Computed values

Formula & System & Method & Remark & Result \\
\hline
Mn-doped Σ13 (431)[$\bar{1}$11] symmetric tilt grain boundary in fcc Cu & one segregated atom for every 0.98 nm² of boundary & RPBE & only its sign in r2SCAN was checked against measurements & free-surface minus interface segregation energy per solute atom (Rice-Wang, negative = embrittling), with the most stable site on either fracture surface 0.36 eV \\
Si at the coincidence interface of Mo(110) with N-terminated TiN(111) & one solute atom per 0.98 nm², matched at 14:13 surface cells, rotated by 0.8°, TiN strained by 0.2% and -2.7% & r2SCAN & this method missed its lab check; an idealized interface, with no sites tried inside the TiN; the fracture surfaces are metastable & Rice-Wang change in work of separation per solute atom, solute on the TiN fracture surface (negative if embrittling) -1.35 eV; ΔW$_{sep}$/A, solute on the TiN fracture surface -0.22 J m-2 \\
interstitial O at the coincidence interface of tetragonal MoSi2(110) with Ti(0001) & 1 solute per 0.71 nm², 4:9 surface unit cell match, twist angle 0.1°, Ti strain 2.8% and 2.5% & PBEsol & the same calculation in r2SCAN missed its lab check; an idealized interface, with no sites tried inside the Ti; the conductor would break within itself first & solute-induced change in the work of separation per solute atom in the Rice-Wang model, solute on the Ti side after fracture (negative = embrittling) -1.47 eV \\
C at the Σ13 (31-40)[0001] symmetric tilt grain boundary in hcp Ru & one solute atom per 0.83 nm² & RPBE & only its sign in r2SCAN was checked against measurements; the host has moments that may be an artifact & Rice-Wang change in cleavage work per impurity atom (negative when embrittling), impurity left in place on cleavage -0.12 eV \\
Al at the symmetric Σ7 [$\bar{1}$11] tilt grain boundary on the (321) plane in bcc Mo & one segregated atom for every 0.93 nm² of boundary & r2SCAN & only its sign was checked against measurements & free-surface minus interface segregation energy per solute atom (Rice-Wang, negative = embrittling), with the most stable site on either fracture surface -0.55 eV; solute-induced change in work of separation, with the solute at its most stable site on either fracture surface -0.09 J m-2 \\
interstitial C at the metastable form of the Σ5 (310)[001] symmetric tilt grain boundary in θ-CuAl2 & one segregated atom for every 0.91 nm² of boundary & r2SCAN & not checked against measurements; a lower structure may exist & free-surface minus interface segregation energy per solute atom (Rice-Wang, negative = embrittling), with the most stable site on either fracture surface 0.08 eV; solute-induced change in work of separation, with the solute at its most stable site on either fracture surface 0.01 J m-2; surface binding energy of the solute with respect to an interstitial site in bulk CuAl$_{2}$, most stable site on either fracture surface, negative for binding -0.60 eV \\
S_Si substitution at the CSL Σ5 (310)[001] symmetric tilt boundary in CaF2-structured NiSi$_{2}$ & one segregated atom for every 0.92 nm² of boundary & PBEsol & not checked against measurements; the fracture surfaces are metastable; the cut leaves faces that lie above the crystal's plain ones & free-surface minus interface segregation energy per solute atom (Rice-Wang, negative = embrittling), with the most stable site on either fracture surface -1.53 eV \\
silicon at the coincidence-lattice interface of copper (111) with the tantalum-terminated (0001) face of WC-type TaN & one impurity atom per 0.66 nm², near-coincidence match of 4:3 surface cells, in-plane rotation 30°, misfit accommodated by straining TaN -0.6% and -0.6% & r2SCAN & this method missed its lab check; an idealized interface, with no sites tried inside the TaN; the host has moments that may be an artifact; the conductor would break within itself first & Rice-Wang change in work of separation per solute atom, solute on the TaN fracture surface (negative if embrittling) 0.17 eV; ΔW$_{sep}$/A, solute on the TaN fracture surface 0.04 J m-2 \\